r²SCAN gives the Σ59 (553)[1-10] symmetric tilt grain boundary in fluorite CoSi2 (remark: a lower structure may exist) a minimum Co–Co separation of 2.53 Å, a minimum Co-Si distance of 2.08 Å and a minimum Si–Si separation of 2.35 Å.

rev-vdW-DF2 gives Co2Si (space group Pnma) (remark: a lower electronic state may exist) a nearest-neighbour Co-Co distance of 2.475 Å, a minimum Co-Si distance of 2.282 Å and a nearest-neighbour Si-Si distance of 3.083 Å.

rev-vdW-DF2 gives Co3Si (space group #194) a nearest-neighbour Co-Co distance of 2.426 Å and a minimum Co-Si distance of 2.428 Å.

rev-vdW-DF2 predicts that CoN (cobalt mononitride) (space group #216) (remark: has imaginary modes) has a nearest-neighbour Co-Co distance of 2.992 Å, a minimum Co-N distance of 1.832 Å and a nearest-neighbour N-N distance of 2.992 Å.